Computed values

| Crystal | Space group | Case | lab value | Method | Remark | Largest on-site spin moment [μ_B] |
|---|---|---|---|---|---|---|
| HfTiMo2W2O18 | I4mm | - | - | r2SCAN | doubtful: the cells may be in different spin or electronic states, so their differences needn't come from the stated change | 1.253 |
| MgV2Cl6 | C2/m | sheet, 2 layers | - | rVV10 | not the ground state | 2.583 |
| RuAgCu2 | - | (11-20)-oriented slab, ≈8-Å-thick layer | - | MS1 | doubtful | 0.828 |
| Bi2InFeO6 | R3 | - | - | LAK | - | 4.129 |
| CuWO4(001) slab | P21/c | 5.3 Å slab | - | N12 | not the ground state | 0.552 |
| ErMnO3 | Pnma | (001) surface, 5.2 Å film | - | HSE12s | - | 3.760 |
| BaMoF6(11-20) slab | R-3m | 3.7 Å slab | - | r2SCAN | - | 1.255 |
| CuAuO2 | P63/mmc | - | - | HISS | - | 1.036 |
| Ag4HgGe2S7 | Cc | point defect Bi_S (site 2 of 7), 1 out of 14 | - | r2SCAN | - | 0.280 |
| VMn3Te8 | R-3m | - | - | HISS | - | 4.108 |
| CoCrS2Br2 | P21/m | freestanding sheet, N = 2 layers | - | HSE03 | - | 3.103 |
| NiSiO3 | C2/c | neutral point defect Va_O (site 1 of 3), 40-atom supercell | - | r2SCAN | - | 1.713 |
| CsVMo2O8(10-10) slab | P-3m1 | 4.9 Å slab | - | HSE06 | - | 0.376 |
| BaCaMnTe3 | Cmcm | - | - | r2SCAN | not the ground state | 4.457 |
| TiMnO4 | P2/c | (001) surface, 9.7 Å film | - | r2SCAN+rVV10 | not the ground state | 2.573 |
| HfMn | Fd-3m | point defect Ti_Hf, 1 out of 12 | - | PBEsol | doubtful: two programs disagree under PBEsol | 0.614 |
| HfNb2Cr2N5 | R3m | point defect Co_Cr (site 1 of 2), 1 out of 8 | - | r2SCAN | - | 2.526 |
| Rh4CoAl5(101) slab | P4/mmm | 11.6 Å slab | - | PBEsol | - | 0.000 |
| BaAuFeF6 | C2 | - | - | vdW-DF-cx | - | 4.106 |
| rhombohedral BiFeO3 | R3c | - | ordered moment = 3.75 μB (R3c, for Fe) | rMS-RPBEl | - | 3.895 |
| GdPdBi | - | (110) film, about 12 Å thick, with Y for the outermost Gd | - | r2SCAN | - | 7.050 |
| M'-GdTaO4 | - | - | - | PBEsol | - | 6.870 |
| β-Li3TaO4 | - | point defect Re_Ta, 1 out of 4 | - | r2SCAN | doubtful: differences from other cells or methods may come from unequal k-meshes, smearings or other settings | 1.004 |
| Ta2MoCo8Ni | P3m1 | neutral Co vacancy (next to 6 Co, 2 Mo, 1 Ni and 3 Ta), 36-atom cell | - | HSE03 | - | 2.040 |